Computed values

* (010) orthorhombic IrAsTe surface (space group Pca2₁), 12.3 Å film: MACE-MPA-0+D3(BJ) (machine-learned potential) surface energy 1.37 J/m²
* CsInBr3 (space group R-3), (10-10) surface, 9.4 Å film: DFT (r2SCAN) surface energy 0.14 J/m²
* (100) tetragonal Cs₂VOF₅ surface (space group I4mm), 12.4 Å film: AM05 surface energy 0.13 J/m²
* (101̄0) trigonal SrAgCu₂Sb₂ surface (space group P3̄m1), 11.4 Å film: WC (remark: doubtful: it includes the strain energy of another functional's geometry) surface energy 1.03 J/m²
* (112̄0) trigonal Ti₃TaGa₂C₂ surface (space group P3m1), 6.1 Å film: DFT (r2SCAN) surface energy 2.57 J/m²
* (100) monoclinic W₅Mo₄ surface (space group C2/m), 18.9 Å film: EAM (force field) surface energy 2.91 J/m²
* (010) R-Nb₂O₅ surface (space group C2/m), 7.6 Å film: DFT-PBEsol surface energy 0.67 J/m²
* Hf4Sb2AsP (space group P-3m1), (11-20) surface, 9.5 Å film: hybrid DFT (HSE06) (remark: doubtful: it includes the strain energy of another functional's geometry) surface energy 1.58 J/m²
* (010) monoclinic GdNbO₄ surface (space group P2/c), 10.9 Å film: HSE03 (remark: doubtful: it includes the strain energy of another functional's geometry) surface energy 1.28 J/m²
* (112̄0) rhombohedral La₂SbSe surface (space group R3̄m), 4.4 Å film: SevenNet-0 (machine-learned potential) surface energy 0.68 J/m²
* (110) orthorhombic AgCuIn₂Bi₂ surface (space group F222), 7.2 Å film: DFT (LDA) (remark: doubtful: it includes the strain energy of another functional's geometry) surface energy 0.60 J/m²
* AuAgIn (space group P4/nmm), (001) surface, 8.7 Å film: BEEF-vdW (remark: doubtful: it includes the strain energy of another functional's geometry) surface energy 0.79 J/m²
* (110) cubic NiAlP surface (space group F4̄3m), 15.4 Å film: hybrid DFT (HSE06) (remark: doubtful: it includes the strain energy of another functional's geometry) surface energy 1.17 J/m²
* (110) monoclinic K₂OsBr₆ surface (space group C2/m), 5.9 Å film: DFT-PBEsol surface energy 0.07 J/m²
* (101̄0) trigonal Sc₃RuPt₂ surface (space group P3̄m1), 7.9 Å film: GAM (remark: doubtful: it includes the strain energy of another functional's geometry) surface energy 1.69 J/m²
* NbMoSi (space group Pnma), (001) surface, 16.1 Å film: HSE12s (remark: doubtful: it includes the strain energy of another functional's geometry) surface energy 2.73 J/m²
* (001) orthorhombic MgRh₂Si surface (space group Cmcm), 10.5 Å film: r2SCAN+rVV10 (remark: doubtful: it includes the strain energy of another functional's geometry) surface energy 2.27 J/m²
* (112̄0) trigonal BaSrZn₂Sn₂ surface (space group P3̄m1), 9.2 Å film: hybrid DFT (HSE06) (remark: doubtful: it includes the strain energy of another functional's geometry) surface energy 0.77 J/m²
* (101̄0) hexagonal Zr₆Ga₂Al surface (space group P6̄2m), 13.0 Å film: r2SCAN+SOC (remark: doubtful: it includes the strain energy of another functional's geometry) surface energy 1.90 J/m²
* (110) tetragonal Nb₄Ru₅Zn surface (space group P4/mmm), 6.7 Å film: r2SCAN+D3(BJ)-ATM surface energy 2.41 J/m²
* Y2ZrRh3 (space group P-3m1), (10-10) surface, 12.2 Å film: r2SCAN+SOC (remark: doubtful: it includes the strain energy of another functional's geometry) surface energy 1.39 J/m²
* (100) monoclinic La₂Ni₂Ga surface (space group C2/c), 13.6 Å film: HSE12 (remark: doubtful: it includes the strain energy of another functional's geometry) surface energy 0.82 J/m²
* (100) monoclinic Sr₅S₄Se surface (space group C2/m), 12.3 Å film: DFT (LDA) (remark: doubtful: it includes the strain energy of another functional's geometry) surface energy 1.29 J/m²
* (111) cubic Fe₃As surface (space group Pm3̄m), 6.2 Å film: r2SCAN+rVV10 surface energy 1.81 J/m²